{"compound": "the aqueous cleavage of the Ge-Ge bond of Ge(GeH3)(OH)2-GeH3 (a cluster model of germanium) by OH⁻", "system": "6 further explicit waters, etchant at 1 mol/L, associative path", "method": "ωB97M-V/C-PCM//B3LYP-D4", "remark": "this method missed its lab check; the change with temperature is unreliable; ωB97M-V's barriers for Ge and SiGe are far above those from measured etch rates", "log₁₀(k_TST/s⁻¹) per bond (80 °C, [etchant] = 1 M)": 3.3}
{"compound": "2H-WSe2", "space_group": "P63/mmc", "system": "vacancy of W next to interstitial H, 2H polytype, at the measured lattice, charge -2, Cs but nearly C2v symmetry", "method": "DFT-r2SCAN", "average H–W bond length over 2 bonds to the defect H [Å]": 1.869, "net spin magnetic moment [Bohr magnetons]": 1}
{"compound": "[MoO(C₂H₃O₂)(OH)₂(H₂O)₂] dissolved in water", "system": "octahedral, doublet, ligand bound by 1 carboxyl O; ligand, in any protonation state: acetate", "method": "ωB97M-V/SMD//B3LYP-D4 with 12 explicit outer waters", "total charge on the outer waters from IAO population analysis [e]": 0.15}
{"compound": "P63mc phase of ZnO incorporating 2.6×10²¹ As atoms per cm³ in place of 6.25% of its Zn atoms", "system": "periodic array of neutral dopants, undoped r2SCAN lattice, site symmetry m, no SOC", "method": "LAK on r2SCAN geometries", "remark": "not checked against measurements", "εF − εc for the undoped host with a jellium background at matched electron concentration [eV]": 1.746}
{"compound": "AlH(CH3) adsorbed on Al/Ir-terminated IrAl(110) precovered with 7.8 Cl per nm²", "system": "1.02 nm² cell", "method": "rev-vdW-DF2", "remark": "the layer rearranges into a higher form than its reference, and a lower one may exist", "d(Al_ads–Ir_surf), shortest [Å]": 2.59, "d(H_ads–Ir_surf), shortest [Å]": 1.64, "Al–C bond length in the adsorbate [Å]": 1.95, "C–H bond length in the adsorbate [Å]": 1.10, "Al–H bond length in the adsorbate [Å]": 1.91}
{"compound": "H diffusion along the Σ7 (21-30)[0001] symmetric tilt grain boundary in hcp Ru", "method": "DFT-r2SCAN", "remark": "this method missed its lab check", "hydrogen interstitial migration energy in the [0001] direction [eV]": 0.13, "hydrogen interstitial migration energy in the [4-510] direction [eV]": 0.96}
{"compound": "In-Ga-Zn oxide (amorphous, 3:2:1 metal atomic ratio)", "system": "O atom (bonded to 2 In and 1 Ga; 3.01 Å from the defect) at an O vacancy (charge 0; the missing O was bonded to 3 In and 1 Ga; nearest metals Ga at 1.6 Å, In at 2.0 Å, In at 2.6 Å, In at 2.6 Å and In at 3.6 Å)", "method": "DFT-r2SCAN", "remark": "such values missed their lab check; a learned potential made the glass", "¹⁷O quadrupolar coupling constant C_Q [MHz]": 6.04, "EFG tensor asymmetry": 0.37}
{"compound": "a Si vacancy near the interface of Al2O3 on 4H-SiC(0001)", "system": "0.8 Å into the 4H-SiC from interface 1, the Si face, (0001), of 4H-SiC against Al2O3, at a site bonded to 3 C + 1 O", "method": "DFT-HSE06", "remark": "one site in one model; shallow levels aren't counted; the defect moves or rebonds away from this site", "equilibrium charge state for EF = E_VBM of 4H-SiC [e]": 2, "q(EF = EC), 4H-SiC [e]": -4}